Calculated properties

Formula, System, Theory, Remark, Result
polar orthorhombic (Pca21) HfO2 with La on 3.12% of the cation sites and V on 3.12% of the cation sites, "stress-free, one Hf30LaVO64 SQS, homogeneous ferroelectric reversal, oxygen shifting across the cation planes via the Pbcm phase", LDA, not checked against measurements, "energy barrier to polarisation reversal, ΔEb 142.3 meV per formula unit; end-point energy difference of the switching path (final minus initial) at fixed dopant arrangement -1.9 meV per formula unit; switched charge density along c divided by two (Ps) 70.1 μC/cm²"
polar orthorhombic (Pca21) ZrO2 with La on 6.25% of the cation sites and compensating vacancies on 1.56% of the O sites, "(111)-oriented film at 0% biaxial strain, single Zr30La2O63 special quasirandom structure, lowest unconstrained polarization-switching path found for 32 formula units", r²SCAN, not checked against measurements, "energy barrier to polarisation reversal, ΔEb 27.9 meV per formula unit"
polar orthorhombic (Pca21) HfO2 with N on 3.12% of the anion sites and compensating vacancies on 1.56% of the O sites, "(001) film at -2% biaxial strain, Hf32O61N2 cell, uniform polarization reversal through the tetragonal structure", r2SCAN+rVV10, not checked against measurements, "energy barrier to polarisation reversal, ΔEb 72.3 meV per formula unit; end-point energy difference of the switching path (final minus initial) at fixed dopant arrangement 17.3 meV per formula unit; switched charge density along c divided by two (Ps) 55.7 μC/cm²"
wurtzite-structure GaN containing 8.33 at.% beryllium and 8.33 at.% germanium relative to total cations, "zero pressure, single Ga40Be4Ge4N48 SQS realization, lowest switching path found with all atoms free to move independently, 48 f.u.", PBEsol, not checked against measurements, "energy barrier to polarisation reversal, ΔEb 104.4 meV per formula unit"
polar o-ZrO2 co-doped with cation-site Ta (6.25%) and anion-site N (3.12%), "fully relaxed, one Zr30Ta2O62N2 SQS, uniform switching through the tetragonal P4_2/nmc structure", HSE06 on r2SCAN+rVV10 geometries, not checked against measurements, "energy barrier to polarisation reversal, ΔEb 42.2 meV per formula unit"
wurtzite-structure GaN containing 12.5 at.% beryllium and 12.5 at.% titanium relative to total cations, "zero pressure, single Ga36Be6Ti6N48 SQS realization, lowest switching path found with all atoms free to move independently, 48 f.u.", PBEsol, not checked against measurements, "energy barrier to polarisation reversal, ΔEb 86.4 meV per formula unit"
polar o-ZrO2 co-doped with cation-site Y (3.12%) and anion-site H (1.56%), "zero stress, single Zr31YO63H SQS cell, homogeneous polarization switching with polar and spacer layers interchanged", r2SCAN+rVV10, not checked against measurements, "energy barrier to polarisation reversal, ΔEb 44.9 meV per formula unit; end-point energy difference of the switching path (final minus initial) at fixed dopant arrangement 11.0 meV per formula unit; switched charge density along c divided by two (Ps) 52.1 μC/cm²"
polar orthorhombic (Pca21) HfO2 with Nd on 6.25% of the cation sites and compensating vacancies on 1.56% of the O sites, "(001) film at -2% biaxial strain, one quasi-random Hf30Nd2O63 cell, uniform polarization reversal through the tetragonal structure", PBEsol, not checked against measurements; the tetragonal structure is distorted, "energy barrier to polarisation reversal, ΔEb 65.8 meV per formula unit; end-point energy difference of the switching path (final minus initial) at fixed dopant arrangement 35.8 meV per formula unit; switched charge density along c divided by two (Ps) 53.8 μC/cm²"
Ce-doped polar orthorhombic ZrO2 (Pca2₁) with Ce on 12.5% of cation sites, "(111) thin film, in-plane biaxial strain 0%, one Zr28Ce4O64 quasirandom supercell, homogeneous ferroelectric switching with the path passing through the tetragonal polymorph", PBEsol, not checked against measurements, "energy barrier to polarisation reversal, ΔEb 22.9 meV per formula unit; end-point energy difference of the switching path (final minus initial) at fixed dopant arrangement 2.9 meV per formula unit; switched charge density along c divided by two (Ps) 47.9 μC/cm²"
wurtzite-structure GaN containing 16.7 at.% zinc and 16.7 at.% hafnium relative to total cations, "(0001)-oriented film at 0% biaxial strain, single Ga32Zn8Hf8N48 special quasirandom structure, lowest unconstrained polarization-switching path found for 48 formula units", HSE06 on r2SCAN+rVV10 geometries, not checked against measurements, "energy barrier to polarisation reversal, ΔEb 88.3 meV per formula unit"
polar o-Hf0.5Zr0.5O2 co-doped with cation-site Sc (6.25%) and anion-site H (3.12%), "fully relaxed, one Hf15Zr15Sc2O62H2 SQS, uniform switching through the tetragonal P4_2/nmc structure", HSE06 on r2SCAN+rVV10 geometries, not checked against measurements, "energy barrier to polarisation reversal, ΔEb 56.6 meV per formula unit"
wurtzite-structure Al0.67Sc0.33N containing 8.33 at.% zinc and 8.33 at.% silicon relative to total cations, "zero pressure, single Al24Sc16Si4Zn4N48 SQS realization, lowest switching path found with all atoms free to move independently, 48 f.u.", HSE06 on r2SCAN+rVV10 geometries, not checked against measurements, "energy barrier to polarisation reversal, ΔEb 59.4 meV per formula unit"
wurtzite-structure AlN containing 12.5 at.% beryllium and 12.5 at.% zirconium relative to total cations, "zero pressure, single Al36Be6Zr6N48 SQS realization, lowest switching path found with all atoms free to move independently, 48 f.u.", LDA, not checked against measurements, "energy barrier to polarisation reversal, ΔEb 58.3 meV per formula unit"
polar orthorhombic (Pca21) ZrO2 with La on 6.25% of the cation sites and Mo on 3.12% of the cation sites, "zero stress, single Zr29La2MoO64 SQS cell, homogeneous polarization switching with polar and spacer layers interchanged", HSE06 on r2SCAN+rVV10 geometries, not checked against measurements, "energy barrier to polarisation reversal, ΔEb 24.7 meV per formula unit"
"La,Y-codoped polar orthorhombic (Pca2_1) HfO2 with La on 3.12% and Y on 3.12% of the cation sites and compensating vacancies on 1.56% of the O sites", "zero stress, single Hf30LaYO63 SQS cell, homogeneous polarization switching with polar and spacer layers interchanged", PBEsol, not checked against measurements; another path to the same state is lower, "energy barrier to polarisation reversal, ΔEb 89.9 meV per formula unit"
polar orthorhombic (Pca21) ZrO2 with N on 3.12% of the anion sites and compensating vacancies on 1.56% of the O sites, "(111) film at 0% biaxial strain, Zr32O61N2 cell, lowest unconstrained path found for polarization reversal in 32 formula units", r²SCAN, not checked against measurements; its saddle is one of uniform reversal, "energy barrier to polarisation reversal, ΔEb 31.2 meV per formula unit"
polar orthorhombic (Pca21) HfO2 with La on 6.25% of the cation sites and compensating vacancies on 1.56% of the O sites, "(001) film at -1% biaxial strain, one quasi-random Hf30La2O63 cell, uniform polarization reversal through the tetragonal structure", HSE06 on r2SCAN+rVV10 geometries, not checked against measurements; the tetragonal structure is distorted, "energy barrier to polarisation reversal, ΔEb 68.5 meV per formula unit"
wurtzite-structure AlN containing 12.5 at.% gallium and 12.5 at.% lanthanum relative to total cations, "zero pressure, single Al36Ga6La6N48 SQS realization, uniform (no nucleation or domain walls) switching through the layered hexagonal structure", LDA, not checked against measurements, "energy barrier to polarisation reversal, ΔEb 271.2 meV per formula unit; end-point energy difference of the switching path (final minus initial) at fixed dopant arrangement 3.3 meV per formula unit; switched charge density along c divided by two (Ps) 126.6 μC/cm²"
wurtzite Zn0.67Mg0.33O with silicon substituted on 2.08% of cation sites and a compensating cation-vacancy concentration of 2.08% of cation sites, "zero pressure, single Zn30Mg16SiO48 SQS realization, lowest switching path found with all atoms free to move independently, 48 f.u.", PBEsol, not checked against measurements, "energy barrier to polarisation reversal, ΔEb 44.5 meV per formula unit"
polar orthorhombic (Pca21) Hf0.5Zr0.5O2 with Sr on 6.25% of the cation sites and compensating vacancies on 3.12% of the O sites, "(111) film, +2% biaxial strain, Hf15Zr15Sr2O62 SQS cell, homogeneous polarization switching via Pbcm with O crossing the cation planes", r²SCAN, not checked against measurements, "energy barrier to polarisation reversal, ΔEb 153.9 meV per formula unit; end-point energy difference of the switching path (final minus initial) at fixed dopant arrangement 6.0 meV per formula unit; switched charge density along c divided by two (Ps) 73.1 μC/cm²"
wurtzite-structure AlN containing 12.5 at.% indium and 12.5 at.% yttrium relative to total cations, "zero pressure, single Al36In6Y6N48 SQS realization, lowest switching path found with all atoms free to move independently, 48 f.u.", PBEsol, not checked against measurements, "energy barrier to polarisation reversal, ΔEb 76.9 meV per formula unit"
Sn-doped polar orthorhombic Hf0.5Zr0.5O2 (Pca2₁) with Sn on 6.25% of cation sites, "(001) thin film, in-plane biaxial strain +2%, one Hf15Zr15Sn2O64 quasirandom supercell, homogeneous ferroelectric switching with the path passing through the tetragonal polymorph", LDA, "not checked against measurements; the tetragonal structure is no minimum here, so the path may pass by others", "energy barrier to polarisation reversal, ΔEb 53.2 meV per formula unit; end-point energy difference of the switching path (final minus initial) at fixed dopant arrangement 1.5 meV per formula unit; switched charge density along c divided by two (Ps) 48.0 μC/cm²"
wurtzite AlN with O on 6.25% of the anion sites and compensating vacancies on 2.08% of the cation sites, "(0001) film at -3% biaxial strain, Al47N45O3 cell, lowest unconstrained path found for polarization reversal in 48 formula units", LDA, not checked against measurements, "energy barrier to polarisation reversal, ΔEb 99.5 meV per formula unit"
Cd-doped wurtzite ZnO with Cd on 8.33% of cation sites, "biaxially strained (+1%) (0001) film, single Zn44Cd4O48 SQS, coherent polarization reversal through the layered hexagonal phase", r2SCAN+rVV10, not checked against measurements, "energy barrier to polarisation reversal, ΔEb 192.8 meV per formula unit; end-point energy difference of the switching path (final minus initial) at fixed dopant arrangement 0.0 meV per formula unit; switched charge density along c divided by two (Ps) 78.8 μC/cm²"
polar o-HfO2 co-doped with cation-site La (6.25%) and anion-site H (3.12%), "stress-free, one Hf30La2O62H2 SQS, homogeneous ferroelectric reversal, oxygen shifting across the cation planes via the Pbcm phase", HSE06 on r2SCAN+rVV10 geometries, not checked against measurements, "energy barrier to polarisation reversal, ΔEb 181.8 meV per formula unit"
polar orthorhombic (Pca21) HfO2 with Y on 6.25% of the cation sites and compensating vacancies on 1.56% of the O sites, "(001) film at 0% biaxial strain, one quasi-random Hf30Y2O63 cell, uniform polarization reversal with oxygen crossing the cation planes, through Pbcm", HSE06 on r2SCAN+rVV10 geometries, not checked against measurements, "energy barrier to polarisation reversal, ΔEb 194.0 meV per formula unit"
Mg-doped wurtzite ZnS with Mg on 33.3% of cation sites, "zero pressure, single Zn32Mg16S48 SQS realization, uniform (no nucleation or domain walls) switching through the layered hexagonal structure", LDA, not checked against measurements, "energy barrier to polarisation reversal, ΔEb 247.6 meV per formula unit; end-point energy difference of the switching path (final minus initial) at fixed dopant arrangement 0.2 meV per formula unit"
wurtzite-structure GaN containing 37.5 at.% zinc and 12.5 at.% tungsten relative to total cations, "zero pressure, single Ga24Zn18W6N48 SQS realization, lowest switching path found with all atoms free to move independently, 48 f.u.", PBEsol, "not checked against measurements; a structure has almost no gap, so the k-mesh may be too coarse", "energy barrier to polarisation reversal, ΔEb 68.1 meV per formula unit"
Mg-doped wurtzite ZnS with Mg on 16.7% of cation sites, "zero pressure, single Zn40Mg8S48 SQS realization, uniform (no nucleation or domain walls) switching through the layered hexagonal structure", HSE06 on r2SCAN+rVV10 geometries, not checked against measurements, "energy barrier to polarisation reversal, ΔEb 291.9 meV per formula unit"
polar orthorhombic (Pca21) ZrO2 with Lu on 6.25% of the cation sites and compensating vacancies on 1.56% of the O sites, "(111)-oriented film at -2% epitaxial strain, biaxial, one Zr30Lu2O63 special quasirandom structure, uniform switching in which polar layers become spacers and vice versa", r2SCAN+rVV10, not checked against measurements, "energy barrier to polarisation reversal, ΔEb 33.6 meV per formula unit; end-point energy difference of the switching path (final minus initial) at fixed dopant arrangement 16.8 meV per formula unit; switched charge density along c divided by two (Ps) 53.3 μC/cm²; Ps along the film normal 31.7 μC/cm²"
polar orthorhombic (Pca21) Hf0.75Zr0.25O2 with Gd on 6.25% of the cation sites and compensating vacancies on 1.56% of the O sites, "stress-free, one quasi-random Hf23Zr7Gd2O63 cell, uniform polarization reversal with oxygen crossing the cation planes, through Pbcm", PBEsol, not checked against measurements, "energy barrier to polarisation reversal, ΔEb 152.5 meV per formula unit; end-point energy difference of the switching path (final minus initial) at fixed dopant arrangement 2.7 meV per formula unit; switched charge density along c divided by two (Ps) 66.5 μC/cm²"
polar orthorhombic (Pca21) HfO2 with Ba on 6.25% of the cation sites and Mo on 6.25% of the cation sites, "fully relaxed, one Hf28Ba2Mo2O64 SQS, uniform switching through the tetragonal P4_2/nmc structure", PBEsol, not checked against measurements; the tetragonal structure is distorted, "energy barrier to polarisation reversal, ΔEb 15.9 meV per formula unit; end-point energy difference of the switching path (final minus initial) at fixed dopant arrangement -14.6 meV per formula unit; switched charge density along c divided by two (Ps) 48.7 μC/cm²"